* CdSn$_2$As$_2$ (space group I4$_1$/amd): r2SCAN+rVV10 (remark: with most of the surface rearranged) Wulff-shape surface energy Σγ_hkl A$_{hkl}$/ΣA_hkl 0.52 J/m^2, relative area of the most exposed facet family in the Wulff construction 51 %, equilibrium morphology flatness 1, elongation of the crystal's equilibrium form 1.13, sphericity of the Wulff shape 0.96, nanoparticle formation energy (size 5 nm) 0.032 eV atom⁻¹
* ordered BeGe$_{0.5}$Si$_{0.5}$N$_2$ (space group Pmn2$_1$), start: r²SCAN: GW (G0W0 from r2SCAN) theoretical band-gap energy 6.55 eV
* perovskite LaScO$_3$(100): band alignment (HSE06, as a correction to r2SCAN+rVV10) lowest carrier injection barrier from InP calculated with the HSE06 hybrid functional 1.35 eV, VBO for holes coming from InP (HSE06, most stable face) 1.35 eV, electron injection barrier from InP at the most stable face (HSE06) 3.09 eV
* FeB (space group Cmcm), (111) surface: RPBE RPBE-calculated hydrogen adsorption energy ΔE_H* -0.22 eV, *OH adsorption energy ΔE from RPBE -0.37 eV, ΔE_H* − ΔE_OH* from RPBE 0.15 eV
* BaZn$_2$As$_2$ (space group P-3m1): r2SCAN meta-GGA density 5.76 g/cm³, energy relative to the most stable decomposition products 40 meV per atom, cohesive energy (E$_{coh}$) 2.94 eV atom⁻¹
* Fe$_5$Ga$_3$ (space group Cmmm): r2SCAN meta-GGA elongation of the crystal's equilibrium form 1.06, equilibrium morphology flatness 1.018, relative area of the most exposed facet family in the Wulff construction 61 %, Wulff-shape surface energy Σγ_hkl A$_{hkl}$/ΣA_hkl 1.59 J/m^2, nanoparticle formation energy (size 5 nm) 0.070 eV atom⁻¹, sphericity of the Wulff shape 0.93
* CaNi$_3$Al$_2$ (space group P6/mmm): r2SCAN+rVV10 volume 14.8 Å³ per atom
* ordered Ba$_{0.125}$Ca$_{0.875}$Nb$_2$O$_4$ (space group Cm): r2SCANh volume 12.7 Å³ per atom